Calculations on Ba on the In site (Ba_In) in bixbyite In2O3 (Ia-3) (S6-symmetric In site, charge -1) with HSE (remark: rough, as an atom is too loosely held to be harmonic) yield an on-site force constant of Ba (softest direction) of 4.5 eV/Å², an on-site force constant of Ba (intermediate direction) of 14.3 eV/Å² and an on-site force constant of Ba (stiffest direction) of 14.3 eV/Å².